- trigonal Pt9CdIn2 (P-3m1, no. 164): MS-PBEl ΔH_f -0.30 eV atom⁻¹
- rhombohedral CaScSeS (R3m, no. 160): r²SCAN+SOC ΔH_f -2.15 eV atom⁻¹